Calculated properties

Crystal	Space group	System	Functional	Result	observed
B2 RuSi	-	compare: structure	BEEF-vdW	BEEF-vdW formation energy -0.622 eV per atom; BEEF-vdW ensemble standard deviation of the formation energy 0.237 eV per atom; ensemble standard deviation of the energy relative to the lower-energy structure reported in its trial 62 meV atom⁻¹; ensemble probability of being more stable than the lower-energy structure reported in its trial 52 %	RuSi (phase not stated): formation enthalpy = -84.098 kJ/mol, or -0.43581 eV/atom
Rh2BeAl	No. 123	compare: mixture	BEEF-vdW	BEEF-vdW formation energy -0.864 eV per atom; BEEF-vdW ensemble standard deviation of the formation energy 0.073 eV per atom; spread of ΔE = E − E(competing-phase mixture) 5 meV atom⁻¹; ensemble fraction with E < E(competing-phase mixture) 98 %	-